First-principles data

PBEsol gives monoclinic Mg₂ZnSi₂GeP₆ in Cm an E_f of -0.17 eV per atom.
PBE gives the (001) surface of IrO2 in P42/mnm (6.4 Å film) a surface formation energy of 2.19 J m-2.
WC predicts that Hf4CN3 in C2/m has a D(E) averaged from about 0.4 eV below to about 0.4 eV above EF of 0.257 states/eV per atom.
PBEsol gives cubic Pt₃In₇ in Im3̄m a D(E) averaged from about 0.4 eV below to about 0.4 eV above EF of 0.269 states/eV per atom.